According to HISS, GeC (germanium carbide) (space group P3m1, trigonal) has a calculated E$_g$ of 3.2 eV.
At the r2SCAN+D3(BJ) level, C$_8$H$_{12}$S$_4$ (space group P$\bar{1}$, triclinic) shows a calculated E$_g$ of 1.7 eV.